Calculations on layered h-AlN (constrained flat) with 16.7% La on the cation sublattice and the dopants successively filling adjacent c-planes (Al40La8N48 cell at its equilibrium lattice parameters) with DFT-r2SCAN (remark: not checked against measurements) yield a relative energy with respect to the wurtzite phase of 391.6 meV per formula unit. Calculations on rocksalt GaN co-doped with 4.17% Mg on the cation sublattice and 4.17% O on the anion sublattice (unstressed, disorder represented by a single Ga46Mg2N46O2 quasirandom cell) with HSE06 on r²SCAN+rVV10 geometries (remark: the same calculation in r2SCAN+rVV10 missed its lab check) yield a relative energy with respect to the wurtzite phase of 876.3 meV per formula unit. Calculations on planar-constrained hexagonal h-ZnO with 16.7% of the cations replaced by Na and 16.7% by Al (unstressed, disorder represented by a single Zn32Na8Al8O48 quasirandom cell) with DFT-r2SCAN (remark: not checked against measurements) yield a relative energy with respect to the wurtzite phase of 76.9 meV per formula unit. With HSE06 on r²SCAN+rVV10 geometries, we obtain for NaCl-type Al0.67Sc0.33N with 4.17% Zn and 4.17% Ti substitution on the cation sublattice (unstressed, disorder represented by a single Al28Sc16Ti2Zn2N48 quasirandom cell) (remark: the same calculation in r2SCAN+rVV10 missed its lab check) a relative energy with respect to the wurtzite phase of 100.2 meV per formula unit. With DFT-PBEsol, we obtain for Ca-doped rocksalt GaN with 12.5% cation substitution and charge-compensating vacancies on 4.17% of the nitrogen sites (unstressed, disorder represented by a single Ga42Ca6N46 quasirandom cell) (remark: the same calculation in r2SCAN+rVV10 missed its lab check) a relative energy with respect to the wurtzite phase of 511.7 meV per formula unit. Calculations on NaCl-type Al0.67Sc0.33N with Y substituting 2.08% of the cations (unstressed, disorder represented by a single Al31Sc16YN48 quasirandom cell) with DFT-r2SCAN (remark: the same calculation in r2SCAN+rVV10 missed its lab check) yield a relative energy with respect to the wurtzite phase of 157.6 meV per formula unit. Calculations on B3 (zinc blende) AlN substitutionally doped with 8.33 cation% Ca and 8.33 anion% O (unstressed, disorder represented by a single Al44Ca4N44O4 quasirandom cell) with DFT-PBEsol (remark: not checked against measurements) yield a relative energy with respect to the wurtzite phase of 43.9 meV per formula unit. Calculations on the planar-constrained layered hexagonal phase of AlN with scandium occupying entire c-axis columns at a cation fraction of 16.7% (Al40Sc8N48 cell at its equilibrium lattice parameters) with DFT-r2SCAN (remark: not checked against measurements) yield a relative energy with respect to the wurtzite phase of 176.0 meV per formula unit. With HSE06 on r²SCAN+rVV10 geometries, we obtain for zinc blende Ga0.75Sc0.25N doped with 4.17% Gd on the cation sites (unstressed, disorder represented by a single Ga34Sc12Gd2N48 quasirandom cell) (remark: not checked against measurements) a relative energy with respect to the wurtzite phase of 68.5 meV per formula unit. Calculations on NaCl-type Al0.83Sc0.17N with Gd substituting 2.08% of the cations (unstressed, disorder represented by a single Al39Sc8GdN48 quasirandom cell) with DFT-PBEsol (remark: the same calculation in r2SCAN+rVV10 missed its lab check) yield a relative energy with respect to the wurtzite phase of 147.9 meV per formula unit. With HSE06 on r²SCAN+rVV10 geometries, we obtain for planar-constrained hexagonal h-Al0.67Sc0.33N with 2.08% of the cations replaced by Mg and 2.08% by Ti (unstressed, disorder represented by a single Al30Sc16TiMgN48 quasirandom cell) (remark: not checked against measurements) a relative energy with respect to the wurtzite phase of 57.4 meV per formula unit. Calculations on sphalerite-type GaN with Ca and Ge occupying 16.7% and 16.7% of the cation sublattice, respectively (unstressed, disorder represented by a single Ga32Ca8Ge8N48 quasirandom cell) with HSE06 on r²SCAN+rVV10 geometries (remark: not checked against measurements) yield a relative energy with respect to the wurtzite phase of 33.9 meV per formula unit. Calculations on h-BN-like AlN with 6.25% B substitution on the cation sublattice, layers constrained to be planar (unstressed, disorder represented by a single Al45B3N48 quasirandom cell) with HSE06 on r²SCAN+rVV10 geometries (remark: not checked against measurements) yield a relative energy with respect to the wurtzite phase of 264.5 meV per formula unit. With HSE06 on r²SCAN+rVV10 geometries, we obtain for sphalerite-type GaN with Ca and Hf occupying 25% and 25% of the cation sublattice, respectively (unstressed, disorder represented by a single Ga24Ca12Hf12N48 quasirandom cell) (remark: not checked against measurements) a relative energy with respect to the wurtzite phase of 108.4 meV per formula unit. With DFT (LDA), we obtain for layered hexagonal (held flat) Al0.83Sc0.17N with compensating vacancies on 2.08% of the cation sites and compensating vacancies on 2.08% of the N sites (unstressed, disorder represented by a single Al39Sc8N47 quasirandom cell) (remark: not checked against measurements) a relative energy with respect to the wurtzite phase of 74.1 meV per formula unit. Calculations on rock salt GaN (unstrained) with DFT (LDA) (remark: the same calculation in r2SCAN+rVV10 missed its lab check) yield a relative energy with respect to the wurtzite phase of 880.6 meV per formula unit. Calculations on rock salt Zn0.67Mg0.33O with Na on 4.17% of the cation sites and compensating vacancies on 2.08% of the O sites (stress-free, one quasi-random Zn30Mg16Na2O47 cell) with DFT-PBEsol (remark: the same calculation in r2SCAN+rVV10 missed its lab check) yield a relative energy with respect to the wurtzite phase of 37.2 meV per formula unit. With DFT (LDA), we obtain for O-doped rock-salt (Fm3̄m) Ga0.75Sc0.25N with 12.5% O on the anion sublattice and 4.17% charge-compensating vacancies on the cation sublattice (unstressed, disorder represented by a single Ga34Sc12N42O6 quasirandom cell) (remark: the same calculation in r2SCAN+rVV10 missed its lab check) a relative energy with respect to the wurtzite phase of 356.4 meV per formula unit. Calculations on rock salt GaN with Mg on 16.7% of the cation sites and Si on 16.7% of the cation sites (stress-free, one quasi-random Ga32Mg8Si8N48 cell) with HSE06 on r²SCAN+rVV10 geometries (remark: the same calculation in r2SCAN+rVV10 missed its lab check) yield a relative energy with respect to the wurtzite phase of 717.9 meV per formula unit. Calculations on NaCl-type ZnO with 4.17% Li and 4.17% In substitution on the cation sublattice (unstressed, disorder represented by a single Zn44Li2In2O48 quasirandom cell) with DFT (LDA) (remark: the same calculation in r2SCAN+rVV10 missed its lab check) yield a relative energy with respect to the wurtzite phase of 177.4 meV per formula unit. Calculations on NaCl-type Al0.67Sc0.33N with Y substituting 4.17% of the cations (unstressed, disorder represented by a single Al30Sc16Y2N48 quasirandom cell) with DFT (LDA) (remark: the same calculation in r2SCAN+rVV10 missed its lab check) yield a relative energy with respect to the wurtzite phase of 36.2 meV per formula unit. Calculations on planar-constrained hexagonal h-AlN with 16.7% of the cations replaced by Mg and 16.7% by Hf (unstressed, disorder represented by a single Al32Mg8Hf8N48 quasirandom cell) with r²SCAN+rVV10 (remark: not checked against measurements) yield a relative energy with respect to the wurtzite phase of 91.7 meV per formula unit. Calculations on NaCl-type AlN with 8.33% Mg and 8.33% Hf substitution on the cation sublattice (unstressed, disorder represented by a single Al40Mg4Hf4N48 quasirandom cell) with DFT-PBEsol (remark: the same calculation in r2SCAN+rVV10 missed its lab check) yield a relative energy with respect to the wurtzite phase of 129.7 meV per formula unit. With DFT (LDA), we obtain for h-BN-like AlN with 25% Er substitution on the cation sublattice, layers constrained to be planar (unstressed, disorder represented by a single Al36Er12N48 quasirandom cell) (remark: not checked against measurements) a relative energy with respect to the wurtzite phase of 182.4 meV per formula unit. With DFT-PBEsol, we obtain for sphalerite-type AlN with B and Y occupying 12.5% and 12.5% of the cation sublattice, respectively (unstressed, disorder represented by a single Al36B6Y6N48 quasirandom cell) (remark: not checked against measurements) a relative energy with respect to the wurtzite phase of 45.4 meV per formula unit. Calculations on zinc blende Ga0.75Sc0.25N with B on 4.17% of the cation sites (stress-free, one quasi-random Ga34Sc12B2N48 cell) with HSE06 on r²SCAN+rVV10 geometries (remark: not checked against measurements) yield a relative energy with respect to the wurtzite phase of 48.7 meV per formula unit. With DFT-PBEsol, we obtain for layered hexagonal (held flat) AlN with B on 8.33% of the cation sites, with the dopants confined to every second basal plane (stress-free, Al44B4N48 cell) (remark: not checked against measurements) a relative energy with respect to the wurtzite phase of 235.0 meV per formula unit. With HSE06 on r²SCAN+rVV10 geometries, we obtain for AlN:Hf with compensating cation vacancies, layered hexagonal with the layers fixed flat, cation-site fractions 12.5% Hf and 4.17% vacant (unstressed, disorder represented by a single Al40Hf6N48 quasirandom cell) (remark: not checked against measurements) a relative energy with respect to the wurtzite phase of 135.2 meV per formula unit. With HSE06 on r²SCAN+rVV10 geometries, we obtain for planar-constrained hexagonal h-AlN with 8.33% of the cations replaced by Zn and 8.33% by Si (unstressed, disorder represented by a single Al40Zn4Si4N48 quasirandom cell) (remark: not checked against measurements) a relative energy with respect to the wurtzite phase of 253.8 meV per formula unit. Calculations on zinc blende GaN with In on 16.7% of the cation sites (stress-free, one quasi-random Ga40In8N48 cell) with DFT-PBEsol (remark: not checked against measurements) yield a relative energy with respect to the wurtzite phase of 12.5 meV per formula unit. Calculations on rock salt AlN with In on 8.33% of the cation sites (stress-free, one quasi-random Al44In4N48 cell) with DFT-r2SCAN (remark: the same calculation in r2SCAN+rVV10 missed its lab check) yield a relative energy with respect to the wurtzite phase of 449.2 meV per formula unit. With DFT-r2SCAN, we obtain for NaCl-type AlN with 8.33% Mg and 8.33% Ti substitution on the cation sublattice (unstressed, disorder represented by a single Al40Mg4Ti4N48 quasirandom cell) (remark: the same calculation in r2SCAN+rVV10 missed its lab check) a relative energy with respect to the wurtzite phase of 230.8 meV per formula unit.